| Crystal | Symmetry | System | Theory | Remark | Result |
|---|---|---|---|---|---|
| Mo3NiB3 | Cmcm | r2SCAN structure, axes a < b < c | LAK | - | specific Sharvin conductance, (111) plane 0.506 ×10¹⁵ S/m² |
| RhPb2 | I4/mcm | r2SCAN structure | r²SCAN + SOC | - | specific Sharvin conductance, (001) plane 0.363 ×10¹⁵ S/m²; specific Sharvin conductance, (100) plane 0.396 ×10¹⁵ S/m²; specific Sharvin conductance, (110) plane 0.407 ×10¹⁵ S/m²; specific Sharvin conductance, (101) plane 0.382 ×10¹⁵ S/m²; specific Sharvin conductance, (111) plane 0.385 ×10¹⁵ S/m² |
| Y2B3C2 | Cmmm | r²SCAN geometry, a < c < b setting | HSE06 | - | specific Sharvin conductance, (111) plane 0.482 ×10¹⁵ S/m² |
| CaRhIn | Pnma | r2SCAN-relaxed structure, b < a < c | HSE06 | - | specific Sharvin conductance, (111) plane 0.540 ×10¹⁵ S/m² |
| CsCl-type LuCd | - | r2SCAN lattice parameters and atomic positions | LAK | - | specific Sharvin conductance, (001) plane 0.546 ×10¹⁵ S/m²; specific Sharvin conductance, (110) plane 0.630 ×10¹⁵ S/m²; specific Sharvin conductance, (111) plane 0.657 ×10¹⁵ S/m² |
| CsCl-type ScRu | - | - | RPBE | not checked against measurements | specific Sharvin conductance, (001) plane 1.04 ×10¹⁵ S/m²; specific Sharvin conductance, (110) plane 1.18 ×10¹⁵ S/m²; specific Sharvin conductance, (111) plane 1.23 ×10¹⁵ S/m²; orientation-averaged ballistic conductance per unit area 1.16 ×10¹⁵ S/m² |
| LaRhSn | P-62m | r2SCAN lattice parameters and atomic positions | PBEsol | - | specific Sharvin conductance, (0001) plane 0.400 ×10¹⁵ S/m²; specific Sharvin conductance, (10-10) plane 0.344 ×10¹⁵ S/m²; specific Sharvin conductance, (11-20) plane 0.347 ×10¹⁵ S/m²; specific Sharvin conductance, (10-11) plane 0.375 ×10¹⁵ S/m² |
| TaReSi | Ima2 | r2SCAN-relaxed structure, c < a < b | LAK | - | specific Sharvin conductance, (001) plane 0.106 ×10¹⁵ S/m²; specific Sharvin conductance, (100) plane 0.140 ×10¹⁵ S/m²; specific Sharvin conductance, (010) plane 0.160 ×10¹⁵ S/m²; specific Sharvin conductance, (110) plane 0.145 ×10¹⁵ S/m²; specific Sharvin conductance, (101) plane 0.143 ×10¹⁵ S/m²; specific Sharvin conductance, (011) plane 0.134 ×10¹⁵ S/m² |
| ScZn2 | P6_3/mmc | r2SCAN lattice parameters and atomic positions | r²SCAN | - | specific Sharvin conductance, (0001) plane 0.438 ×10¹⁵ S/m²; specific Sharvin conductance, (10-10) plane 0.537 ×10¹⁵ S/m²; specific Sharvin conductance, (11-20) plane 0.539 ×10¹⁵ S/m²; specific Sharvin conductance, (10-11) plane 0.525 ×10¹⁵ S/m² |
| Heusler ScCu2In | - | r2SCAN lattice parameters and atomic positions | LAK | - | specific Sharvin conductance, (001) plane 0.512 ×10¹⁵ S/m²; specific Sharvin conductance, (110) plane 0.527 ×10¹⁵ S/m²; specific Sharvin conductance, (111) plane 0.561 ×10¹⁵ S/m² |
| Ti3B4 | Immm | - | LAK | not checked against measurements | specific Sharvin conductance, (111) plane 0.605 ×10¹⁵ S/m²; orientation-averaged ballistic conductance per unit area 0.528 ×10¹⁵ S/m² |
| PdCu4 | P42/m | r2SCAN structure | r²SCAN | - | specific Sharvin conductance, (001) plane 0.832 ×10¹⁵ S/m²; specific Sharvin conductance, (100) plane 0.736 ×10¹⁵ S/m²; specific Sharvin conductance, (110) plane 0.741 ×10¹⁵ S/m²; specific Sharvin conductance, (101) plane 0.762 ×10¹⁵ S/m²; specific Sharvin conductance, (111) plane 0.741 ×10¹⁵ S/m² |
| Rh5Si3 | Pbam | r2SCAN-relaxed structure, c < a < b | LAK | - | specific Sharvin conductance, (001) plane 0.435 ×10¹⁵ S/m²; specific Sharvin conductance, (100) plane 0.443 ×10¹⁵ S/m²; specific Sharvin conductance, (010) plane 0.320 ×10¹⁵ S/m²; specific Sharvin conductance, (110) plane 0.412 ×10¹⁵ S/m²; specific Sharvin conductance, (101) plane 0.434 ×10¹⁵ S/m²; specific Sharvin conductance, (011) plane 0.427 ×10¹⁵ S/m² |
| D022 Al3Nb | I4/mmm | D0_22 structure | r²SCAN | not checked against measurements | specific Sharvin conductance, (001) plane 0.101 ×10¹⁵ S/m²; specific Sharvin conductance, (100) plane 0.0872 ×10¹⁵ S/m²; specific Sharvin conductance, (110) plane 0.0855 ×10¹⁵ S/m²; specific Sharvin conductance, (101) plane 0.0947 ×10¹⁵ S/m²; specific Sharvin conductance, (111) plane 0.0909 ×10¹⁵ S/m²; orientation-averaged ballistic conductance per unit area 0.0967 ×10¹⁵ S/m² |
| YRh2Si2 | I4/mmm | r2SCAN lattice parameters and atomic positions | r²SCAN | - | specific Sharvin conductance, (001) plane 0.586 ×10¹⁵ S/m²; specific Sharvin conductance, (100) plane 0.424 ×10¹⁵ S/m²; specific Sharvin conductance, (110) plane 0.412 ×10¹⁵ S/m²; specific Sharvin conductance, (101) plane 0.447 ×10¹⁵ S/m²; specific Sharvin conductance, (111) plane 0.435 ×10¹⁵ S/m² |
| LaPdSn2 | Cmcm | r²SCAN geometry, a < c < b setting | LAK | - | specific Sharvin conductance, (111) plane 0.422 ×10¹⁵ S/m² |
| Ta3Be2 | P4/mbm | - | r²SCAN | not checked against measurements | specific Sharvin conductance, (001) plane 0.947 ×10¹⁵ S/m²; specific Sharvin conductance, (100) plane 0.701 ×10¹⁵ S/m²; specific Sharvin conductance, (110) plane 0.664 ×10¹⁵ S/m²; specific Sharvin conductance, (101) plane 0.915 ×10¹⁵ S/m²; specific Sharvin conductance, (111) plane 0.881 ×10¹⁵ S/m²; orientation-averaged ballistic conductance per unit area 0.789 ×10¹⁵ S/m² |
| orthorhombic Mo2C | - | r²SCAN geometry, a < c < b setting | r²SCAN | - | specific Sharvin conductance, (001) plane 0.751 ×10¹⁵ S/m²; specific Sharvin conductance, (100) plane 0.736 ×10¹⁵ S/m²; specific Sharvin conductance, (010) plane 0.584 ×10¹⁵ S/m²; specific Sharvin conductance, (110) plane 0.701 ×10¹⁵ S/m²; specific Sharvin conductance, (101) plane 0.759 ×10¹⁵ S/m²; specific Sharvin conductance, (011) plane 0.695 ×10¹⁵ S/m² |
| LaPdSb | P6_3/mmc | r2SCAN lattice parameters and atomic positions | HSE06 | without dispersion, so weakly bound layers or chains may lie too far apart; its Fermi surface is small, so slight doping could change this greatly | specific Sharvin conductance, (0001) plane 0.0287 ×10¹⁵ S/m²; specific Sharvin conductance, (10-10) plane 0.0555 ×10¹⁵ S/m²; specific Sharvin conductance, (11-20) plane 0.0558 ×10¹⁵ S/m²; specific Sharvin conductance, (10-11) plane 0.0516 ×10¹⁵ S/m² |
| LiCaGe2 | Pnma | r2SCAN-relaxed structure, b < a < c | r²SCAN | - | specific Sharvin conductance, (001) plane 0.188 ×10¹⁵ S/m²; specific Sharvin conductance, (100) plane 0.206 ×10¹⁵ S/m²; specific Sharvin conductance, (010) plane 0.336 ×10¹⁵ S/m²; specific Sharvin conductance, (110) plane 0.334 ×10¹⁵ S/m²; specific Sharvin conductance, (101) plane 0.195 ×10¹⁵ S/m²; specific Sharvin conductance, (011) plane 0.326 ×10¹⁵ S/m² |
| TaMo2B2 | P4/mbm | r2SCAN lattice parameters and atomic positions | r²SCAN + SOC | - | specific Sharvin conductance, (001) plane 0.550 ×10¹⁵ S/m²; specific Sharvin conductance, (100) plane 0.668 ×10¹⁵ S/m²; specific Sharvin conductance, (110) plane 0.628 ×10¹⁵ S/m²; specific Sharvin conductance, (101) plane 0.583 ×10¹⁵ S/m²; specific Sharvin conductance, (111) plane 0.601 ×10¹⁵ S/m² |
| Cr3Si-type Mo3Sn | - | r2SCAN lattice parameters and atomic positions | r²SCAN + SOC | - | specific Sharvin conductance, (001) plane 0.769 ×10¹⁵ S/m²; specific Sharvin conductance, (110) plane 0.740 ×10¹⁵ S/m²; specific Sharvin conductance, (111) plane 0.738 ×10¹⁵ S/m² |
| BaZnGe | P6_3/mmc | r2SCAN lattice parameters and atomic positions | PBEsol | - | specific Sharvin conductance, (0001) plane 0.0818 ×10¹⁵ S/m²; specific Sharvin conductance, (10-10) plane 0.162 ×10¹⁵ S/m²; specific Sharvin conductance, (11-20) plane 0.162 ×10¹⁵ S/m²; specific Sharvin conductance, (10-11) plane 0.156 ×10¹⁵ S/m² |
| Ti4P3 | I-43d | r2SCAN structure | HSE06 | - | specific Sharvin conductance, (001) plane 0.454 ×10¹⁵ S/m²; specific Sharvin conductance, (110) plane 0.444 ×10¹⁵ S/m²; specific Sharvin conductance, (111) plane 0.458 ×10¹⁵ S/m² |